Calculated properties

Q: What does ωB97M-V//r2SCAN+rVV10 give for AlMe2Cl adsorbed on amorphous SiO2 with 4.1 Si-CH3 per nm² (coverage 0.69 per nm², intact) (remark: not checked against measurements; one small patch, and a learned potential made the glass)?
A: The ΔE<sub>ads</sub> relative to ½ [Al(CH3)2Cl]2(g) is -0.35 eV.